Within r²SCAN, ruthenium monosilicide in Pm3̄m ((110)[001] shear with a fixed superimposed hydrostatic pressure of 8 GPa, other stresses relaxed to their hydrostatic values, stress and strain in excess of the hydrostatic preload) (remark: past the first instability in r2SCAN) is found to have a shortest interatomic distance d(Ru–Si) at the highest stress for pairs that were neighbours before straining of 2.36 Å, a d_max(Ru–Si) at peak stress over pairs that are neighbors at zero strain of 2.99 Å, a d_min(Ru–Ru) at peak stress (neighbor pairs of the unstrained lattice) of 2.93 Å, a maximum Ru-Ru distance at maximum stress among pairs that are neighbors at zero strain of 3.00 Å, a d_min(Si–Si) at peak stress (neighbor pairs of the unstrained lattice) of 2.93 Å and a maximum Si-Si distance at maximum stress among pairs that are neighbors at zero strain of 3.00 Å.

Within ωB97X-D3(BJ), the gas-phase ligand exchange Ti(N(CH3)2)2Cl2 + BH3 → TiH(N(CH3)2)2Cl + BH2Cl is found to have a Ti–Cl interatomic distance for the bond that reacts in the first reactant of 2.23 Å, a Mayer bond order of the first reactant's reacting titanium–chlorine bond of 1.03, a Ti Hirshfeld charge (first reactant) of 0.45 e, a length of the boron–hydrogen bond that reacts in the second reactant of 1.20 Å, a Mayer's bond order for the reacting boron-hydrogen bond in the second-listed reactant of 0.98 and a net atomic charge of B in the second reactant from Hirshfeld analysis of 0.18 e.

Mg_Hf near the a-HfO₂/a-SiO₂ interface (at a depth of 0.2 Å in amorphous SiO₂ from interface 2, 7-fold coordinated by O) was studied in TASK (remark: one site in one model; a metastable level in HSE06; includes a wider rearrangement of the stack; involves a charge at which the stack's own anions bond to each other; not converged with the cell's size; the same calculation in HSE06 missed its lab check), where its (0/-1) charge transition level above the a-HfO₂ VBM equals 0.87 eV.

The Ti-H pair (Ti on Al's site and interstitial H) in ruthenium monoaluminide in Pm3̄m (CsCl structure, 108-atom host supercell) was studied in PBEsol on rescaled r2SCAN geometries (remark: not checked against measurements), where its E_b of the most stable configuration found (E_b > 0 for attraction) equals 0.145 eV.

diffusion of the pair of substitutional Zr and a vacancy on Al sites along the Σ3 (111)[11̄0] symmetric tilt grain boundary in CsCl-type IrAl was studied in r²SCAN (remark: not checked against measurements), where its activation energy for migration along [11̄0] equals 2.04 eV, its activation energy for migration along [112̄] equals 2.04 eV, its lowest-direction migration energy relative to bulk equals -1.30 eV and its migration barrier in the easiest direction minus the bulk's, plus the segregation energy equals -1.91 eV.

Within RPBE on rescaled rev-vdW-DF2 geometries, one Rh atom filling a single Si vacancy in the top atomic layer of the Si-terminated (011) facet of IrSi (axes chosen so that b < a < c) (remark: the same calculation in rev-vdW-DF2 missed its lab check on pure metals) is found to have a substitution energy of Rh for Si relative to bulk Rh and bulk Si of 2.06 eV.

one Ga atom on free-standing monolayer 1H-WSe2 with two Se vacancies, one in each face and as close as they can be was studied in rev-vdW-DF2 on r2SCAN+rVV10 geometries (remark: the same calculation in r2SCAN+rVV10 missed its lab check), where its energy of the most strongly bound site measured from the adatom state on the pristine sheet equals -1.15 eV and its energy of the penetration transition state referenced to the adatom on the pristine sheet equals 1.36 eV.

Within r2SCAN with HSE06 band edges, platinum at the lanthanum position (PtLa) in hexagonal lanthanum sesquioxide is found to have a zero-phonon line for electron capture in charge state +1 of 3.38 eV, a relaxation energy E_rel (electron capture, initial charge +1) of 2.60 eV, an average vibrational quantum for electron capture by a centre of charge +1 of 34 meV and a classical activation energy for non-radiative electron capture by a centre of charge +1 of 0.06 eV.

Within DD-r2SCAN, nitrogen at the oxygen position complexed with strontium at the hafnium position (NO–SrHf) in baddeleyite-type hafnium(IV) oxide (most favourable atomic arrangement for each defect charge) (remark: not checked against measurements) is found to have a lowest principal value of the force dipole tensor at defect charge q = +3, Fermi level at the top of the valence band (positive when it dilates the crystal) of 10.4 eV, a P_2 (principal elastic dipole components ordered P_1 ≤ P_2 ≤ P_3, positive = expansive), q = +3, E_F = E_VBM of 21.7 eV and a highest principal component of the elastic dipole tensor, P_max (charge state +3, Fermi level at the valence band maximum, positive for expansion of the host) of 27.1 eV.

A C atom (bonded to 3 H and N; C-N 1.47 Å; one of 7 alike) of intact adsorbed Mo(NMe2)4 on adsorbate-free Mo(110) (adsorbed at an areal density of 0.89/nm²) was studied in r2SCAN on r2SCAN+rVV10 geometries (remark: partly dissociated, with a bond stretched by over 18%), where its net Bader charge of the carbon atom in the ground state equals 0.33 e, its C Bader charge (core-hole state, incl. hole charge) equals -0.78 e, its number of electrons gained by the adsorbate on core-hole formation from Bader analysis, which overestimates the charge transfer equals 0.63 and its spread of the C 1s initial-state shifts across like atoms (highest minus lowest) equals 0.33 eV.

Au/Pt(111) (single adatom, B step, triangular microfacet) was studied in transition-state theory on PBEsol (remark: the same calculation in r2SCAN+rVV10 missed its lab check on barriers), where its ledge-diffusion hop rate per path along the step bottom at 25 °C equals 7400 s⁻¹, its ledge-diffusion hop rate per path along the step bottom at 100 °C equals 350000 s⁻¹, its ledge-diffusion hop rate per path along the step bottom at 250 °C equals 2.9e+07 s⁻¹ and its ledge-diffusion hop rate per path along the step bottom at 400 °C equals 3.3e+08 s⁻¹.

Within DFT-LDA, layered hexagonal Al₀.₆₇Sc₀.₃₃N co-doped with 4.17 cat% Ca and 4.17 cat% Ti, held flat (zero pressure, one Al₂₈Sc₁₆Ti₂Ca₂N₄₈ SQS) (remark: not checked against measurements) is found to have a relative energy with respect to the wurtzite phase of 14.2 meV per formula unit.

Within HSE, silicon at the yttrium position complexed with a hydrogen interstitial defect (Si_Y–Hᵢ) in cubic yttrium sesquioxide (charge +1, spin 1/2, on the Y site with 6 O at a mean 2.28 Å, about C1 symmetry, nucleus: H with 1 O at 1.00 Å and 2 Y at 2.64 to 2.71 Å, part of the defect, 2.1 Å from the atom with the most spin) (remark: this charge is never the stable one) is found to have an isotropic hyperfine constant a of the ¹H nucleus of -21.8 MHz, an axial component b of the ¹H hyperfine tensor (with A∥ = a + 2b) of 34.0 MHz, a spin density integrated over the atom's Voronoi cell of 0.246 electrons, an integrated s spin density inside the atomic PAW sphere of -0.003 electrons and a PAW-sphere p spin population of the atom of 0.020 electrons.

Within DD-PBE0 on HSE06 geometries, Be on Al's site next to Ti on Al's site in wurtzite AlN in P63mc (charge -1, spin 1/2, about Cs symmetry, nucleus: Al with 4 N at 1.85 to 1.92 Å, 3.07 Å from the atom with the most spin, mean of 2 alike) (remark: the isotropic part lacks core polarization) is found to have an isotropic hyperfine parameter a for ²⁷Al of 4.44 MHz and a ²⁷Al anisotropic hyperfine constant b (A∥ = a + 2b) of 0.93 MHz.

An O atom (bonded to 1 In and 2 Ga; 3.97 Å from the defect) at interstitial H (charge +1; as a hydroxyl; nearest metals Ga at 2.5 Å, Zn at 2.6 Å, Zn at 2.8 Å, In at 2.9 Å and In at 2.9 Å) in a-In–Ga–Zn–O with cation ratio In:Ga:Zn = 2:3:1 was studied in HSE06 on r2SCAN geometries (remark: such values missed their lab check; a learned potential made the glass), where its ¹⁷O NMR quadrupolar coupling parameter C_Q equals 5.17 MHz.

layered hexagonal AlN co-doped with 4.17 cat% Mg and 4.17 cat% Ge, held flat (zero pressure, one Al₄₄Mg₂Ge₂N₄₈ SQS) was studied in DFT-LDA (remark: not checked against measurements), where its relative energy with respect to the wurtzite phase equals 192.0 meV per formula unit.